DFT results

trigonal RbKPdC2 (P3m1) | DFT-HSE06 | computed least direct gap: 2.36 eV
rhombohedral strontium hexafluoroplumbate(IV) (R-3) | DFT-r2SCAN | net magnetic moment: 0.00 μB/atom
Li4CuSbO5 (C2/m) | DFT-r2SCAN (remark: without LO-TO splitting) | highest zone-center phonon frequency: 701 cm-1
orthorhombic NiPtCuGa (Pmmm) | DFT-r2SCAN | formation energy: -0.39 eV/atom
orthorhombic CaSn (Cmcm) | DFT-r2SCAN | ratio of the second-greatest to the greatest of the three principal plasma energies: 0.96
orthorhombic gallium antimonate (Cmmm) | r²SCAN, averaged at 300 K | mean hole mass: 1.48 mₑ
cubic LuRu2In (Fm-3m) | DFT-r2SCAN | formation energy: -0.24 eV/atom
CsAmCl3 (P4/mbm) | r²SCAN+rVV10 | largest atomic moment: 6.50 μB | magnetisation: 0.48 T | lead of parallel spins over the best other order: 5 meV per magnetic atom
triclinic Hf3Cl10 (P-1) | r²SCAN+rVV10 | volume: 27.6 Å³/atom
rhombohedral Sr5Al5Si3H2 (R3m) | DFT-PBEsol | volume: 23.3 Å³/atom
Zr3AsSe3 (Cm) | DFT-r2SCAN | root-mean-square Fermi velocity: 3.91 10⁵ m/s | ratio of the highest to the lowest plasma frequency: 1.39
double perovskite LiSr2ReO6 (I4/m) | r²SCAN, of the electrons alone, at long wavelengths | refractive index: 2.080 | birefringence: 0.007